{"compound": "ordered Ta0.5Nb0.5Se4(110) surface", "space_group": "P422", "system": "12.5 Å film", "method": "PET-OMat-S (machine-learned potential)", "E_surf [J/m2]": 0.05}
{"compound": "Ta2AsP", "space_group": "P-6m2", "system": "(11-20) surface, 6.6 Å film", "method": "DFT-PBEsol", "E_surf [J/m2]": 2.51}
{"compound": "VMoN2(10-10) surface", "space_group": "P6_3/mmc", "system": "7.3 Å film", "method": "DFT-PBE", "E_surf [J/m2]": 2.47}
{"compound": "IrAl3(11-20) surface", "space_group": "P6_3/mmc", "system": "6.4 Å film", "method": "DFT (LDA)", "E_surf [J/m2]": 1.67}